MoP (space group P3m1), Sr substituting for Mo, 1 in 18 by HSE06 (remark: doubtful) -> substitution energy 4.0 eV
CdI2-type zirconium ditelluride, Sr replacing Zr, 1 in 9 by TM (remark: doubtful: it includes the strain energy of another functional's geometry) -> substitution energy 1.0 eV